## amorphous In-Zn oxide (In:Zn = 1:3), Zn atom (bonded to 4 O; 3.87 Å from the defect) at an O vacancy with one H 2.4 Å away (charge -1; as H on metal; the missing O was bonded to 1 In and 3 Zn; the metals nearest to the vacant site are In at 1.7 Å, Zn at 1.8 Å, Zn at 2.0 Å, Zn at 2.3 Å and In at 3.3 Å)
HSE06 on r2SCAN geometries results
remark: such values missed their lab check; a learned potential made the glass; it may ionize in a larger cell; metals trap two of the electrons, and in HSE06 such forms are almost never as stable as charge +1
⁶⁷Zn quadrupole coupling constant (C_Q): 15.4 MHz

## a-Ga-Zn-O (cation ratio Ga:Zn = 1:1), Zn atom (bonded to 4 O at 1.97 to 2.12 Å), defect-free, quenched sample 8
HSE06 on r2SCAN geometries results
remark: such values missed their lab check; a learned potential made the glass; the sign means little, as η is near 1
⁶⁷Zn quadrupole coupling constant (C_Q): 19.5 MHz

## a-In-Zn-O (cation ratio In:Zn = 1:5), Zn atom (bonded to 3 O; to 4 O without the defect; 1.93 Å from the defect) at an O vacancy (charge 0; the missing O was bonded to 4 Zn; nearest metals Zn at 1.7 Å, Zn at 1.8 Å, Zn at 1.9 Å, Zn at 2.1 Å and Zn at 3.2 Å)
HSE06 on r2SCAN geometries results
remark: such values missed their lab check; a learned potential made the glass; it may ionize in a larger cell
⁶⁷Zn quadrupole coupling constant (C_Q): 24.5 MHz

## low-density a-InGaZnO4 model with ρ = 5.24 g·cm⁻³, Zn atom (neighbours O at 1.91, 1.98 and 2.05 Å; H at 1.62 Å; nearest metal Zn at 2.76 Å; 1.62 Å from the defect) at an O vacancy with one H 2.6 Å away (charge -1; as H on metal; the missing O was bonded to 2 In and 2 Zn; the metals nearest to the vacant site are In at 1.6 Å, In at 2.0 Å, Zn at 2.2 Å, Zn at 2.3 Å and Ga at 3.4 Å)
LAK on r2SCAN geometries results
remark: such values missed their lab check; a learned potential made the glass; metals trap two of the electrons, and in HSE06 such forms are almost never as stable as charge +1; the sign means little, as η is near 1
⁶⁷Zn quadrupole coupling constant (C_Q): 24.0 MHz
EFG tensor asymmetry: 0.87

## amorphous In-Ga-Zn oxide (In:Ga:Zn = 1:4:1), Zn atom (bonded to 4 O; to 5 O without the defect; 3.86 Å from the defect) at an O vacancy (charge +2; the missing O was bonded to 3 Ga; nearest metals Ga at 2.3 Å, Ga at 2.3 Å, Ga at 2.9 Å, Zn at 3.0 Å and Ga at 3.0 Å)
r²SCAN results
remark: such values missed their lab check; a learned potential made the glass; includes a lasting rearrangement of the glass
⁶⁷Zn quadrupole coupling constant (C_Q): 17.4 MHz
EFG tensor asymmetry: 0.44

## amorphous In-Ga-Zn-O (In:Ga:Zn = 1:1:4), Zn atom (bonded to 4 O; 3.46 Å from the defect) at an O vacancy holding two H (charge 0; as two H on metals; the missing O was bonded to 1 In, 1 Ga and 2 Zn; nearest metals Ga at 1.8 Å, Zn at 2.1 Å, In at 2.4 Å, Zn at 2.6 Å and Ga at 3.3 Å)
HSE06 on r2SCAN geometries results
remark: such values missed their lab check; a learned potential made the glass
⁶⁷Zn quadrupole coupling constant (C_Q): -20.6 MHz

## a-Ga-Zn-O (cation ratio Ga:Zn = 5:1), Zn atom (bonded to 5 O at 1.91 to 2.45 Å), defect-free, quenched sample 3
r²SCAN results
remark: such values missed their lab check; a learned potential made the glass
⁶⁷Zn quadrupole coupling constant (C_Q): 18.6 MHz
EFG tensor asymmetry: 0.82

## amorphous In-Ga-Zn-O (In:Ga:Zn = 1:3:6), Zn atom (bonded to 4 O; to 5 O without the defect; 3.22 Å from the defect) at interstitial H (charge -1; as a hydroxyl; nearest metals Zn at 2.6 Å, Zn at 2.6 Å, Zn at 2.6 Å, Ga at 2.7 Å and Zn at 2.7 Å)
HSE06 on r2SCAN geometries results
remark: such values missed their lab check; a learned potential made the glass; metals trap two of the electrons, and in HSE06 such forms are almost never as stable as charge +1; includes a lasting rearrangement of the glass
⁶⁷Zn quadrupole coupling constant (C_Q): 22.2 MHz

## amorphous In-Ga-Zn oxide (In:Ga:Zn = 5:1:6), Zn atom (bonded to 4 O; 3.70 Å from the defect) at an O vacancy (charge +2; the missing O was bonded to 2 In and 1 Ga; nearest metals Ga at 1.8 Å, In at 2.4 Å, In at 2.6 Å, Zn at 3.2 Å and In at 3.5 Å)
LAK on r2SCAN geometries results
remark: such values missed their lab check; a learned potential made the glass
⁶⁷Zn quadrupole coupling constant (C_Q): 20.1 MHz

## a-In-Zn-O (cation ratio In:Zn = 2:1), Zn atom (bonded to 4 O; 3.10 Å from the defect) at an O vacancy holding one H (charge +1; as H on metal; the missing O was bonded to 3 In; nearest metals In at 2.1 Å, In at 2.2 Å, In at 2.5 Å, Zn at 3.1 Å and Zn at 3.1 Å)
LAK on r2SCAN geometries results
remark: such values missed their lab check; a learned potential made the glass; the sign means little, as η is near 1
⁶⁷Zn quadrupole coupling constant (C_Q): -19.1 MHz

## amorphous In-Ga-Zn-O (In:Ga:Zn = 5:1:3), Zn atom (bonded to 4 O at 1.90 to 2.10 Å), defect-free, quenched sample 6
HSE06 on r2SCAN geometries results
remark: such values missed their lab check; a learned potential made the glass
⁶⁷Zn quadrupole coupling constant (C_Q): -29.4 MHz

## amorphous In-Ga-Zn-O (In:Ga:Zn = 1:3:2), Zn atom (bonded to 4 O; 3.45 Å from the defect) at interstitial H (charge -1; as H on metal; nearest metals Ga at 1.6 Å, Zn at 1.8 Å, Ga at 3.1 Å, In at 3.2 Å and Ga at 3.3 Å)
HSE06 on r2SCAN geometries results
remark: such values missed their lab check; a learned potential made the glass; usually not the lowest form at this charge
⁶⁷Zn quadrupole coupling constant (C_Q): -22.4 MHz

## amorphous In-Ga-Zn-O (In:Ga:Zn = 1:1:2), Zn atom (bonded to 4 O; 3.62 Å from the defect) at an O vacancy (charge +2; the missing O was bonded to 1 Ga and 3 Zn; nearest metals Zn at 1.7 Å, Zn at 2.4 Å, Ga at 2.4 Å, Zn at 3.0 Å and Ga at 3.3 Å)
LAK on r2SCAN geometries results
remark: such values missed their lab check; a learned potential made the glass; includes a lasting rearrangement of the glass
⁶⁷Zn quadrupole coupling constant (C_Q): 22.7 MHz

## amorphous In-Ga-Zn-O (In:Ga:Zn = 1:2:1), Zn atom (bonded to 4 O; to 5 O without the defect; 1.99 Å from the defect) at an O vacancy with two H 2.2 and 4.7 Å away (charge +2; as one H on metal and a hydroxyl; the missing O was bonded to 2 In, 1 Ga and 1 Zn; the metals nearest to the vacant site are Zn at 2.0 Å, Ga at 2.1 Å, In at 2.5 Å, In at 2.9 Å and Ga at 3.2 Å)
LAK on r2SCAN geometries results
remark: such values missed their lab check; a learned potential made the glass
⁶⁷Zn quadrupole coupling constant (C_Q): -14.6 MHz

## a-Ga-Zn-O (cation ratio Ga:Zn = 1:5), Zn atom (bonded to 4 O at 1.96 to 2.03 Å), defect-free, quenched sample 5
HSE06 on r2SCAN geometries results
remark: such values missed their lab check; a learned potential made the glass
⁶⁷Zn quadrupole coupling constant (C_Q): 16.9 MHz

## a-In-Zn-O (cation ratio In:Zn = 1:2), Zn atom (bonded to 4 O at 1.94 to 2.02 Å), defect-free, quenched sample 4
HSE06 on r2SCAN geometries results
remark: such values missed their lab check; a learned potential made the glass
⁶⁷Zn quadrupole coupling constant (C_Q): 15.0 MHz